{"formula": "α-cristobalite SiO2(101) terminated by 4.9 non-geminal single silanol groups per nm²", "case": "reaction O-H* + CrO2Cl2 → O-CrO2Cl* + HCl (first ligand exchange), lateral cell area of 1.63 nm²", "xc": "RPBE//r2SCAN+rVV10", "remark": "not checked against measurements", "adsorption energy before reaction (negative if bound) [eV]": 0.16, "reaction energy (from the separated reactants to the separated products) [eV]": 0.25, "reaction energy (from the separated reactants to the adsorbed products, before desorption) [eV]": 0.48, "desorption energy of the gaseous product [eV]": -0.23}